{"formula": "trigonal AlGa2P3", "sg": "P3m1", "xc": "DFT (PBEsol)", "directionally averaged hole effective mass (harmonic mean) [mₑ]": 0.242}
{"formula": "Sr2ZrNbO6", "sg": "I4/m", "case": "+2.4% biaxial strain in the (100) plane, other dimensions held", "xc": "DFT (PBE)", "DOS near EF (about ±0.2 eV) [states/eV per atom]": 0.261, "E(ε) − E(0) [meV atom⁻¹]": 17.05, "average of the two in-plane principal stresses (tension taken as positive) [GPa]": 7.948}
{"formula": "trigonal CCrNNb", "sg": "P3m1", "xc": "r2SCAN meta-GGA", "mean atomic volume [Å³ per atom]": 9.8}
{"formula": "tetragonal lead zirconate titanate 50/50", "sg": "P4/mmm", "xc": "DFT (PBE)", "length of lattice vector a [angstrom]": 4.101, "lattice constant c [angstrom]": 8.115, "ρ [g/cm^3]": 7.903, "average distance from each atom to its closest neighbor [angstrom]": 2.163, "shortest Pb–neighbor distance in the first coordination shell [angstrom]": 2.804, "maximum distance from Pb to its first-shell neighbors [angstrom]": 2.967}
{"formula": "TaVO5", "sg": "P21/m", "case": "on the lattice of TaNbO5", "xc": "DFT (PBEsol)", "average distance from each atom to its closest neighbor [angstrom]": 1.842, "average distance from the V site to its 6 nearest neighbors [angstrom]": 1.960}
{"formula": "GeSe2", "case": "sheet", "xc": "PBE+D3", "remark": "doubtful", "DOS near EF (about ±0.2 eV) [states/eV per atom]": 0.281}
{"formula": "rhombohedral GaO3Sc", "sg": "R3c", "xc": "DFT (PBEsol)", "ρ [g/cm^3]": 5.088, "average distance from each atom to its closest neighbor [angstrom]": 1.960, "length of lattice vector a [angstrom]": 5.172, "lattice constant c [angstrom]": 13.75, "average distance from the Sc site to its 6 nearest neighbors [angstrom]": 2.114}
{"formula": "HfSnS2Te2", "sg": "P3m1", "xc": "PBE+D3(BJ)", "heat of formation [eV atom⁻¹]": -0.73}
{"formula": "trigonal SSeTi", "sg": "P3m1", "xc": "PBE+D3(BJ)", "mean atomic volume [Å³ per atom]": 19.4}
{"formula": "tetragonal AgNiSi4", "sg": "P4/mmm", "case": "at p = 6 GPa", "xc": "DFT (PBE)", "mean atomic volume [Å³ per atom]": 15.2}
{"formula": "rhombohedral bismuth trisulfide", "sg": "R-3m", "xc": "PBE0", "calculated smallest valence-to-conduction band gap at the same k-point [eV]": 1.716, "experiment": "Bi2S3 (Pnma): smallest direct gap = 1.7 eV (electrodeposited film)"}
{"formula": "hexagonal nickel monosulfide", "case": "(0001)-plane biaxial strain: +2.4%, cell clamped out of plane", "xc": "PET-OMat-S (machine-learned potential)", "E(ε) − E(0) [meV atom⁻¹]": 13.02, "average of the two in-plane principal stresses (tension taken as positive) [GPa]": 6.109}
{"formula": "IrAl2", "sg": "P4/mmm", "xc": "DFT (PBEsol)", "c13 [GPa]": 84.63, "c33 [GPa]": 406.5, "c44 [GPa]": 63.76}
{"formula": "tetragonal HfNiRuSi2", "sg": "I-4m2", "xc": "rSCAN", "remark": "doubtful: it includes the strain energy of another functional's geometry", "heat of formation [eV atom⁻¹]": -0.75}
{"formula": "Cs2HfVBr6", "sg": "P-3m1", "xc": "PET-OMat-S (machine-learned potential)", "B0 [GPa]": 13}
{"formula": "orthorhombic Ag5CuSn2", "sg": "Pmm2", "case": "ε_[010] = -0.5%, uniaxial", "xc": "PET-OMAD-S (machine-learned potential)", "mean atomic volume [Å³ per atom]": 17.4}